gaseous BH(OMe)2⁺, doublet, cation of: dimethoxyborane
functional: ωB97X-D3(BJ)
B–H interatomic distance (central atom to ligand): 1.187 Å
shortest distance from the central boron atom to a ligand oxygen atom: 1.306 Å
maximum centre-to-ligand B–O distance: 1.481 Å
H-B-O bond angle (min.): 113 degrees
∠(H–B–O)_max: 133 degrees
oxygen–boron–oxygen angle: 113 degrees

TS for the homogeneous vapor-phase exchange of ligands that converts SiHCl₃ and BCl₃ into SiCl₄ and BHCl₂, S = 0 pathway
functional: ωB97X-D3(BJ)
d(B–H) of the forming bond: 1.31 Å
forming-bond B-H Mayer BO: 0.46